Computed values

[r²SCAN] K2Cs2SSe (No. 99): median of the optical transition energies = 5.697 eV
[revTPSS] Hf2V3Co (R-3m): near-Fermi-level density of states (DOS, window half-width ≈ 0.2 eV) = 0.786 states/eV per atom
[GGA-PBEsol] cubic perovskite BaMoO3, -3% uniaxial deformation along [111], cell otherwise fixed (remark: without LO-TO splitting): ω_max(Γ) = 613 cm-1
[DD-r2SCANH] TlGeSbI6 (No. 149): computed bandgap = 2.47 eV
[PET-OMat-S (machine-learned potential)] CaHfN2 (P4/nmm): elastic stiffness coefficient c44 = 33.50 GPa, Poisson's ratio ν_H in the Hill approximation = 0.381
[GGA-PBEsol] Cs2K2ZnAs2 (No. 166): atomic volume = 39.6 Å^3/atom
[MACE-MPA-0 (machine-learned potential)] BaMgZnGa2 (No. 119), +2% uniaxial deformation along [110], cell otherwise fixed: minimum optical phonon frequency ω_min at the Γ point (imaginary modes negative) = 65.50 cm-1
[DFT-LDA] AgNi2VS4 (No. 111): net magnetization = 0.21 Bohr magnetons per atom